Calculated properties

Crystal & Case & Theory & Remark & Result \\
\hline
an isolated pair of neutral Cd and Hg atoms & lowest electronic state found, classical scattering by the repulsive part of the potential, by centre-of-mass energy & scalar-relativistic r2SCAN & not checked against measurements & momentum transfer cross-section σmt at a collision energy of 100 eV 5.86 Å²; momentum transfer cross-section σmt at a collision energy of 300 eV 3.81 Å²; momentum transfer cross-section σmt at a collision energy of 1000 eV 2.18 Å²; momentum transfer cross-section σmt at a collision energy of 3000 eV 1.23 Å² \\
an isolated pair of neutral N and S atoms & lowest electronic state found, classical scattering by the repulsive part of the potential, by centre-of-mass energy & scalar-relativistic PBE0 & not checked against measurements & momentum transfer cross-section σmt at a collision energy of 100 eV 2.00 Å²; momentum transfer cross-section σmt at a collision energy of 300 eV 1.09 Å²; momentum transfer cross-section σmt at a collision energy of 1000 eV 0.446 Å²; momentum transfer cross-section σmt at a collision energy of 3000 eV 0.174 Å² \\
isolated system of one neutral aluminum atom and one neutral tellurium atom & collision treated classically, repulsive wall only, lowest state found, as a function of relative translational energy & scalar-relativistic CCSD(T) & not checked against measurements; less sure, as one determinant describes the pair poorly & momentum transfer cross-section σmt at a collision energy of 1000 eV 1.22 Å²; momentum transfer cross-section σmt at a collision energy of 3000 eV 0.572 Å² \\
an isolated pair of neutral P and Os atoms & lowest electronic state found, classical scattering by the repulsive part of the potential, by centre-of-mass energy & scalar-relativistic PBE0 & not checked against measurements & momentum transfer cross-section σmt at a collision energy of 100 eV 3.92 Å²; momentum transfer cross-section σmt at a collision energy of 300 eV 2.48 Å²; momentum transfer cross-section σmt at a collision energy of 1000 eV 1.32 Å²; momentum transfer cross-section σmt at a collision energy of 3000 eV 0.674 Å² \\